Simulation summary

Compound  Space group  Case  Functional  Remark  (1+/0) level relative to the valence band maximum [eV]  Pressure coefficient of ε(+1/0) − EV [meV/GPa]  Pressure coefficient of the (+1/0) transition level relative to the conduction band, as depth below the CBM [meV/GPa]
InGaZnO4  P2/m  Al on Ga's site next to interstitial O, with its cations ordered, in its lowest form at each charge  HSE06  not checked against measurements  0.80  -25  48